crystal & system & functional & remark & N↑ − N↓ summed over all B atoms [electrons] & N↑ − N↓ summed over all Mg atoms [electrons] & N↑ − N↓ summed over all N atoms [electrons] \\
\hline
c-boron nitride & nearest-neighbor Mg_B–Mg_B pair, charge 0, S = 1, approximately C2v symmetry & HSE06 & probably depends on the cell's size & -0.05 & 0.05 & 2.00 \\